Computed values

Crystal; Space group; Case; Functional; Remark; Result
trigonal V₂N (divanadium nitride); P-31m, no. 162; Na_V center, rich limits from the elemental reference phases or the onset of spontaneous vacancy formation, neglecting secondary compound phases; PBEsol on r2SCAN geometries; not checked against measurements; "solution energy of Na under V-rich conditions, relative to bulk Na 3.69 eV; solution energy of Na under N-rich conditions, relative to bulk Na 2.00 eV"
interstitially incorporated V in amorphous Zr₄₁Si₁₁N₄₈; -; relaxation started from the biggest holes in the network, averaged over sites; r2SCAN; "not checked against measurements; a learned potential made the glass"; E_sol (ref. bulk V) 0.18 eV
hexagonal NbN (niobium nitride); P-6m2, no. 187; Os_Nb center, rich limits from the elemental reference phases or the onset of spontaneous vacancy formation, neglecting secondary compound phases; PBEsol on r2SCAN geometries; not checked against measurements; "solution energy of Os under Nb-rich conditions, relative to bulk Os 4.52 eV; solution energy of Os under N-rich conditions, relative to bulk Os 1.86 eV"
Nb₂O₅ (amorphous); -; one Kr atom, lowest-energy site in one cell, centered 2.72 Å from the nearest atom of the pristine glass, shortest contact Kr–O 2.92 Å; r2SCAN+rVV10; "not checked against measurements; a learned potential made the glass"; "dissolution energy (referenced to the free gas, negative if favorable) 0.30 eV; ZPE correction to E_sol 0.02 eV"
hexagonal TaB₂ (tantalum diboride); P6/mmm, no. 191; V_Ta–O complex, oxygen absorbed from gaseous O₂ at a site bordered by 2 B, counting the cost of creating the vacancy by moving one Ta to its elemental phase; RPBE on rescaled r2SCAN geometries; "not checked against measurements; the real crystal is probably full of vacancies, unlike this ideal one"; "dissolution energy neglecting zero-point vibrations 1.00 eV; energy of solution corrected for zero-point vibrations using r2SCAN frequencies 1.07 eV"
hexagonal MoC (molybdenum monocarbide); P-6m2, no. 187; Sn_Mo center; PBEsol on r2SCAN geometries; not checked against measurements; defect formation energy of dissolved Sn, chemical potentials fixed by bulk Sn and bulk Mo 5.32 eV
Os; P63/mmc; Sc on Os's site; r2SCAN; not checked against measurements; dissolution energy of Sc, referenced to bulk Sc -0.11 eV
extra Y atom in OSG (SiCOH) with a CH3:Si ratio of 1:3; -; in the 0 charge state, mean over the most stable site of each cell; PBEsol on r2SCAN geometries; "not checked against measurements; the glass is a bond-switching model"; "E_sol (ref. bulk Y) 0.68 eV; E_sol (ref. free Y atom) -3.93 eV"
cubic TiN (titanium nitride); Fm-3m, no. 225; Ca_Ti center; r2SCAN; not checked against measurements; defect formation energy of dissolved Ca, chemical potentials fixed by bulk Ca and bulk Ti 2.22 eV
orthorhombic IrSi (iridium monosilicide); Pnma, no. 62; Fe_Ir center; r2SCAN; not checked against measurements; defect formation energy of dissolved Fe, chemical potentials fixed by bulk Fe and bulk Ir 0.84 eV
PtAl2; Fm-3m; Be on Pt's site; PBEsol on r2SCAN geometries; not checked against measurements; defect formation energy of dissolved Be, chemical potentials fixed by bulk Be and bulk Pt 2.71 eV
orthorhombic RhSi (rhodium silicide); Pnma, no. 62; Co_Si center, rich limits from the elemental reference phases or the onset of spontaneous vacancy formation, neglecting secondary compound phases; PBEsol on r2SCAN geometries; not checked against measurements; "solution energy of Co under Rh-rich conditions, relative to bulk Co 1.46 eV; solution energy of Co under Si-rich conditions, relative to bulk Co 3.23 eV"
cubic HfC (hafnium carbide); Fm-3m, no. 225; Fe_Hf center; r2SCAN; not checked against measurements; defect formation energy of dissolved Fe, chemical potentials fixed by bulk Fe and bulk Hf 5.21 eV
OsAl; Pm-3m; Be on Os's site, rich limits set by the pure elements or spontaneous vacancies, ignoring other compounds; RPBE on r2SCAN geometries; not checked against measurements; "solution energy of Be under Os-rich conditions, relative to bulk Be 0.70 eV; solution energy of Be under Al-rich conditions, relative to bulk Be -0.03 eV"
orthorhombic MoN (molybdenum mononitride); Pnma, no. 62; Os_Mo center, rich limits from the elemental reference phases or the onset of spontaneous vacancy formation, neglecting secondary compound phases; PBEsol on r2SCAN geometries; "not checked against measurements; the perfect host can distort, which makes this less sure"; "solution energy of Os under Mo-rich conditions, relative to bulk Os 2.63 eV; solution energy of Os under N-rich conditions, relative to bulk Os 1.56 eV"
NiAl; Pm-3m; Cr on Ni's site, rich limits set by the pure elements or spontaneous vacancies, ignoring other compounds; RPBE on r2SCAN geometries; not checked against measurements; "solution energy of Cr under Ni-rich conditions, relative to bulk Cr 1.61 eV; solution energy of Cr under Al-rich conditions, relative to bulk Cr 0.57 eV"